Simulation summary

| Formula | Symmetry | Case | Functional | Remark | Result |
|---|---|---|---|---|---|
| tetragonal Al2In2LiSb3Te2 | I-4m2 | - | r²SCAN+rVV10 | - | heat of formation -0.4 eV per atom |
| orthorhombic AlBaNdSe5Sr | Fmmm | - | r²SCAN | - | atomic volume 27 Å³ per atom |
| Ga5SbAs4 | P21 | (10-1) surface | r²SCAN+rVV10 | - | E_surf 0.7 J m-2 |
| tetragonal HfLi2MnO4 | P4_1 | - | r²SCAN+U | - | maximum atomic magnetic moment μ_max 4.18 Bohr magnetons; volume magnetization μ_0M 0.00 T; energy of the lowest non-ferromagnetic order relative to the ferromagnetic state -30 meV per magnetic atom |
| triclinic AuCa2Ni | P-1 | - | r²SCAN | - | heat of formation -0.4 eV per atom |
| BaSrAl2Ge2N6 | Pmc21 | (110) surface, against: GaN | band alignment (HSE06, as a correction to r²SCAN) | about 0.9 eV more on a face of like energy | HSE06 valence band offset (hole barrier) from GaN -3.29 eV; lowest carrier injection barrier from GaN calculated with the HSE06 hybrid functional -3.29 eV |
| tetragonal Li2Mo2NaSc5W10 | P4mm | - | r²SCAN | the magnetic order is undecided | net magnetic moment μ 0.0 μB per atom |
| orthorhombic N10Ti9(100) | Cmmm | - | r²SCAN | - | work function 3.1 eV |
| cubic CTaZr(100) | F-43m | - | r²SCAN | - | work function 3.7 eV |
| LiLa2SbO6 | P21/c | - | HSE | - | net magnetic moment μ 0.0 μB per atom |
| orthorhombic Al6Pd2Pt | Immm | - | r²SCAN | - | elastic shear modulus 40 GPa; Young modulus 108 GPa |
| trigonal Bi7Se11 | P-3m1 | - | r²SCAN+rVV10 | - | heat of formation -0.4 eV per atom |
| cubic Pd4SiZn3 | Im-3m | - | r²SCAN | - | net magnetic moment μ 0.0 μB per atom |
| hexagonal Ca3Sc2Sn3 | P6_3/mcm | - | r²SCAN | - | elastic shear modulus 32 GPa; Young modulus 79 GPa |
| Cs2MgSe2 | Ibam | (110) surface | r²SCAN+rVV10 | - | E_surf 0.3 J m-2 |
| rhombohedral CdMgTe2 | R3m | H_i | r²SCAN, against HSE06's band edges | - | depth of the donor charge transition level from the CBM 1.04 eV; acceptor level above the VBM 1.12 eV; depth of the defect's deepest level from the nearer band edge 1.04 eV; formation energy of interstitial H⁺ with the Fermi level at the valence band maximum 0.98 eV |